crystal  symmetry  case  method  remark  E_form [eV]
cubic RbAgF3 (rubidium silver fluoride)  Pm-3m, no. 221  neutral vacant silver site, 35-atom cell, from the pure elements  LDA  -  1.62
monoclinic W2Mo2Te5SSe2  Cm, no. 8  neutral vacant tellurium site (site 5 of 5), 24-atom cell, from the pure elements  PET-MAD-S 1.6 (machine-learned potential)  doubtful: it includes the strain energy of another functional's geometry  2.16
NaOH  Pbcm  neutral H vacancy, 24-atom cell, from the pure elements  PBEsol+D3(BJ)  doubtful: it includes the strain energy of another functional's geometry  3.05
trigonal SnSi5C6  P3m1, no. 156  neutral interstitial lithium atom, 48-atom cell, from the pure elements  SevenNet-l3i5 (machine-learned potential)  -  1.34
Na5LiF6  P-3m1  neutral F vacancy (site 2 of 3), 36-atom cell, from the pure elements  SevenNet-l3i5 (machine-learned potential)  -  5.31
NbMoSSe3  P3m1  neutral Nb vacancy, 24-atom cell, from the pure elements  rev-vdW-DF2  -  3.93
Hf2CN  R-3m  neutral N vacancy, 28-atom cell, from the pure elements  PBEsol  -  3.40
trigonal InGa2As3 (indium gallium arsenide)  P3m1, no. 156  neutral interstitial fluorine atom, 24-atom cell, from the pure elements  PET-MAD-S 1.6 (machine-learned potential)  -  -2.41
tetragonal PbF4 (lead fluoride)  I4/mmm, no. 139  neutral vacant fluorine site (1-fold site), 25-atom cell, Pb-rich  LDA  doubtful: it includes the strain energy of another functional's geometry  -0.58
orthorhombic CdO (cadmium oxide)  Imm2, no. 44  neutral vacant oxygen site, under -1% of biaxial strain in the (110) plane, 32-atom cell, O-rich  MACE-MPA-0 (machine-learned potential)  -  2.49
wurtzite GaN  P63mc, no. 186  neutral vacant gallium site, 36-atom cell, N-rich  SevenNet-l3i5+D3(BJ) (machine-learned potential)  -  6.07
orthorhombic Ta2NbSi6 (tantalum niobium silicide)  C222, no. 21  neutral tantalum antisite on the silicon site (next to 3 Nb, 9 Si and 2 Ta), 36-atom cell, from the pure elements  WC  doubtful: it includes the strain energy of another functional's geometry  2.27